DFT results

compound  symmetry  case  functional  remark  result  experiment
YCo₃B₂  P6/mmm  -  r2SCAN  -  DOS near E_F (about ±0.2 eV) 0.534 states/eV per atom  -
δ-Pd2Al3  P-3m1  -  LDA (VWN)  -  DOS near E_F (about ±0.2 eV) 0.232 states/eV per atom  -
CeMg  Pm3̄m  uniaxial [001] strain of +2.4%  MS2  doubtful  DOS near E_F (about ±0.2 eV) 1.593 states/eV per atom  -
Pt₃Fe  C2/m  -  PBEsol  not the ground state  DOS near E_F (about ±0.2 eV) 1.088 states/eV per atom; average v_F 3.406 10⁵ m/s; spin polarization near E_F -22.92 %; largest atomic spin magnetic moment 3.038 μB  Pt3Fe (Pm-3m): ordered moment = 3.3 μB (for Fe)